{"compound": "BaMgTe2", "space_group": "I-42d", "method": "r²SCAN+rVV10", "volume per atom [Å³/atom]": 36.6}
{"compound": "Bi4O4TeS", "space_group": "P2/m", "method": "HSE06 hybrid DFT", "volume per atom [Å³/atom]": 19.1}